Mn on Ga's site next to Si on Ga's site in wurtzite GaN [P63mc] (charge 0, Cs symmetry) was studied in r2SCAN, where its mean distance from Si to 4 N neighbours (for the defect's Si) equals 1.776 Å and its net spin moment equals 5 μB.